Relaxed structures from a DFT study of B on Ga's site next to Fe on Ga's site in GaN (P63mc)

They can include metastable forms, forms that only their symmetry keeps from distorting, and reference structures, such as a clean host or a free molecule. Many lattices were held, and may come from another functional. Learned potentials proposed many of the starting structures, and made any amorphous part.

A supercell with the defect (1 B, 1 Fe, 34 Ga and 36 N atoms, net moment 5 μB), relaxed in r2SCAN:
72
Lattice="-7.9599 2.7574 5.1846 7.9599 -2.7574 5.1846 4.7759 8.2721 5.1846" pbc="T T T"
N -0.015 1.828 1.954
Ga 1.585 0.88 2.515
Ga -1.612 0.919 2.6
N 6.356 -1.839 4.542
N 1.581 0.912 4.49
N -3.179 3.68 4.539
N -1.649 0.925 4.559
N 4.772 0.916 4.557
N 0.012 3.672 4.553
N 3.215 3.711 4.553
Ga 4.756 -0.93 5.183
Ga -0.013 1.824 5.18
Ga 3.17 1.845 5.177
Ga 6.383 1.812 5.185
Ga -3.272 1.852 5.188
Ga -1.588 4.59 5.191
Ga 1.605 4.604 5.19
Ga 4.83 4.634 5.189
Ga 3.261 7.362 5.188
N 6.361 7.345 6.863
N -3.189 1.84 7.134
N 0.015 1.815 7.15
N 6.37 1.828 7.141
N -4.772 4.597 7.141
N -1.585 4.586 7.145
N 1.592 4.602 7.145
N 4.782 4.583 7.139
N 7.962 4.591 7.139
N 0.001 7.379 7.15
N 3.186 7.356 7.136
N 4.743 -0.93 7.153
N 3.156 1.827 7.15
Ga 4.803 6.445 7.706
Ga 7.925 6.45 7.705
Ga -1.599 0.916 7.772
Ga 1.588 0.863 7.83
Ga 4.769 0.919 7.769
Ga 7.965 0.908 7.78
Ga -3.182 3.675 7.785
Ga 0.011 3.66 7.779
Ga 3.183 3.676 7.779
Ga 6.375 3.669 7.785
Ga 9.562 3.682 7.78
Ga -4.77 6.443 7.777
Ga -1.585 6.431 7.772
Ga 1.592 6.446 7.78
Ga -0.052 9.216 7.829
N 0.024 3.622 9.736
N 3.171 3.666 9.737
N 6.383 3.677 9.742
N 9.601 3.689 9.739
N -1.58 6.413 9.726
N 4.779 6.439 9.679
N 7.943 6.442 9.675
N 1.562 6.471 9.739
N 1.572 0.622 9.82
N -2.956 9.305 9.82
N -0.239 9.318 9.818
Ga 6.363 7.354 10.344
Ga 0.023 1.759 10.374
Fe 3.142 1.781 10.364
Ga 1.582 4.606 10.372
Ga 4.777 4.601 10.366
Ga 7.981 4.614 10.366
Ga 3.187 7.348 10.369
Ga -0.047 7.406 10.375
B -1.605 10.096 10.367
N 1.591 4.598 12.327
N 4.783 4.616 12.336
N 3.21 7.34 12.337
N 6.365 7.351 12.279
Ga 4.822 6.456 13.014

A supercell with the defect (1 B, 1 Fe, 34 Ga and 36 N atoms, net moment 5 μB), relaxed in HSE06:
72
Lattice="-7.9599 2.7574 5.1846 7.9599 -2.7574 5.1846 4.7759 8.2721 5.1846" pbc="T T T"
N -0.015 1.827 1.955
Ga 1.585 0.882 2.514
Ga -1.612 0.917 2.6
N 6.355 -1.84 4.543
N 1.582 0.913 4.492
N -3.174 3.677 4.539
N -1.648 0.923 4.559
N 4.772 0.916 4.558
N 0.011 3.672 4.553
N 3.215 3.712 4.554
Ga 4.755 -0.93 5.181
Ga -0.013 1.824 5.179
Ga 3.172 1.845 5.177
Ga 6.381 1.813 5.185
Ga -3.27 1.851 5.188
Ga -1.586 4.591 5.19
Ga 1.604 4.604 5.189
Ga 4.831 4.635 5.19
Ga 3.259 7.362 5.189
N 6.362 7.346 6.863
N -3.188 1.84 7.135
N 6.37 1.829 7.141
N -4.771 4.598 7.144
N -1.584 4.587 7.146
N 1.591 4.601 7.146
N 4.783 4.584 7.14
N 7.962 4.591 7.139
N 3.185 7.354 7.137
N 4.744 -0.932 7.154
N 0.014 1.815 7.15
N 3.157 1.826 7.153
N 0.001 7.378 7.151
Ga 4.802 6.445 7.704
Ga 7.927 6.449 7.702
Ga -1.599 0.915 7.772
Ga 1.586 0.861 7.826
Ga 4.771 0.917 7.768
Ga 7.964 0.908 7.779
Ga -3.18 3.675 7.785
Ga 0.011 3.66 7.779
Ga 3.183 3.677 7.778
Ga 6.375 3.669 7.784
Ga 9.562 3.681 7.779
Ga -4.769 6.444 7.777
Ga -1.585 6.432 7.772
Ga 1.592 6.445 7.78
Ga -0.053 9.217 7.827
N 0.023 3.622 9.737
N 3.171 3.67 9.737
N 6.382 3.677 9.742
N 9.599 3.689 9.739
N -1.581 6.414 9.727
N 4.78 6.44 9.679
N 7.943 6.442 9.675
N 1.562 6.47 9.74
N 1.572 0.624 9.82
N -2.956 9.306 9.821
N -0.239 9.319 9.819
Ga 6.363 7.354 10.342
Ga 0.018 1.758 10.375
Fe 3.147 1.779 10.363
Ga 1.581 4.605 10.372
Ga 4.777 4.603 10.365
Ga 7.98 4.614 10.365
Ga 3.186 7.348 10.368
Ga -0.048 7.405 10.374
B -1.606 10.097 10.367
N 1.591 4.597 12.328
N 4.784 4.617 12.337
N 3.209 7.34 12.338
N 6.365 7.351 12.278
Ga 4.822 6.457 13.012

A supercell with the defect (1 B, 1 Fe, 34 Ga and 36 N atoms, net moment 5 μB), relaxed in PBEsol:
72
Lattice="-7.9599 2.7574 5.1846 7.9599 -2.7574 5.1846 4.7759 8.2721 5.1846" pbc="T T T"
N -0.014 1.828 1.954
Ga 1.586 0.879 2.51
Ga -1.612 0.919 2.601
N 6.358 -1.838 4.543
N 1.58 0.912 4.487
N -3.187 3.685 4.541
N -1.651 0.926 4.559
N 4.772 0.916 4.555
N 0.01 3.673 4.553
N 3.215 3.712 4.551
Ga 4.756 -0.93 5.183
Ga -0.014 1.824 5.18
Ga 3.17 1.845 5.175
Ga 6.382 1.812 5.185
Ga -3.277 1.855 5.19
Ga -1.59 4.591 5.191
Ga 1.604 4.604 5.19
Ga 4.83 4.634 5.189
Ga 3.262 7.362 5.188
N 6.362 7.343 6.858
N -3.189 1.84 7.135
N 3.156 1.827 7.147
N 6.369 1.828 7.141
N -4.771 4.598 7.132
N -1.585 4.587 7.144
N 1.592 4.602 7.146
N 4.782 4.583 7.14
N 7.962 4.591 7.139
N 3.186 7.356 7.136
N 4.743 -0.93 7.154
N 0.017 1.814 7.15
N 0.001 7.379 7.15
Ga 4.803 6.445 7.707
Ga 7.926 6.45 7.705
Ga -1.598 0.917 7.772
Ga 1.591 0.864 7.834
Ga 4.767 0.92 7.771
Ga 7.965 0.908 7.78
Ga -3.181 3.675 7.783
Ga 0.011 3.66 7.779
Ga 3.183 3.674 7.781
Ga 6.375 3.669 7.784
Ga 9.563 3.682 7.78
Ga -4.77 6.444 7.775
Ga -1.585 6.432 7.773
Ga 1.593 6.446 7.78
Ga -0.052 9.216 7.83
N 0.023 3.622 9.735
N 3.172 3.66 9.739
N 6.383 3.677 9.741
N 9.601 3.69 9.739
N -1.58 6.412 9.726
N 4.78 6.438 9.679
N 7.944 6.442 9.675
N 1.563 6.47 9.739
N 1.576 0.617 9.825
N -2.953 9.307 9.821
N -0.244 9.319 9.82
Ga 6.363 7.354 10.344
Ga 0.028 1.76 10.374
Fe 3.14 1.782 10.365
Ga 1.582 4.602 10.372
Ga 4.777 4.599 10.367
Ga 7.981 4.614 10.366
Ga 3.187 7.349 10.369
Ga -0.046 7.405 10.375
B -1.604 10.093 10.369
N 1.59 4.597 12.326
N 4.783 4.617 12.336
N 3.21 7.34 12.338
N 6.365 7.353 12.28
Ga 4.823 6.457 13.014

A supercell with the defect (1 B, 1 Fe, 34 Ga and 36 N atoms, net moment 5 μB), relaxed in RPBE:
72
Lattice="-7.9599 2.7574 5.1846 7.9599 -2.7574 5.1846 4.7759 8.2721 5.1846" pbc="T T T"
N -0.015 1.828 1.954
Ga 1.586 0.876 2.509
Ga -1.612 0.919 2.601
N 6.357 -1.837 4.542
N 1.58 0.913 4.485
N -3.184 3.684 4.539
N -1.654 0.926 4.56
N 4.772 0.916 4.557
N 0.011 3.672 4.554
N 3.216 3.713 4.552
Ga 4.755 -0.93 5.184
Ga -0.015 1.822 5.18
Ga 3.168 1.846 5.175
Ga 6.384 1.81 5.185
Ga -3.28 1.854 5.188
Ga -1.59 4.591 5.191
Ga 1.604 4.604 5.19
Ga 4.831 4.635 5.188
Ga 3.265 7.361 5.187
N 6.362 7.343 6.85
N -3.189 1.84 7.134
N 3.154 1.827 7.148
N 6.37 1.828 7.141
N -4.772 4.598 7.136
N -1.585 4.586 7.145
N 1.591 4.603 7.146
N 4.782 4.582 7.14
N 7.963 4.591 7.14
N 3.186 7.355 7.137
N 4.742 -0.931 7.155
N 0.018 1.814 7.15
N 0.002 7.38 7.151
Ga 4.805 6.445 7.705
Ga 7.923 6.451 7.703
Ga -1.598 0.916 7.772
Ga 1.59 0.863 7.837
Ga 4.767 0.921 7.769
Ga 7.965 0.907 7.781
Ga -3.182 3.675 7.784
Ga 0.011 3.659 7.779
Ga 3.183 3.675 7.781
Ga 6.376 3.668 7.785
Ga 9.563 3.682 7.78
Ga -4.77 6.444 7.775
Ga -1.584 6.431 7.771
Ga 1.593 6.446 7.781
Ga -0.053 9.216 7.834
N 0.025 3.619 9.735
N 3.171 3.663 9.739
N 6.384 3.677 9.743
N 9.603 3.69 9.739
N -1.578 6.411 9.726
N 4.78 6.439 9.676
N 7.943 6.442 9.673
N 1.562 6.472 9.74
N 1.574 0.609 9.826
N -2.947 9.309 9.824
N -0.25 9.322 9.823
Ga 6.363 7.355 10.343
Ga 0.029 1.757 10.373
Fe 3.135 1.781 10.362
Ga 1.581 4.605 10.372
Ga 4.777 4.6 10.367
Ga 7.983 4.615 10.366
Ga 3.188 7.348 10.369
Ga -0.046 7.408 10.374
B -1.605 10.092 10.37
N 1.59 4.598 12.327
N 4.783 4.618 12.336
N 3.212 7.338 12.338
N 6.365 7.352 12.277
Ga 4.824 6.457 13.018
